CuAg2VTe4 in P-42m was studied in DFT-HSE06 (remark: doubtful: it includes the strain energy of another functional's geometry), where its mixing energy relative to Cu3VTe4 and Ag3VTe4 in the P-43m structure equals -3.419 meV per atom.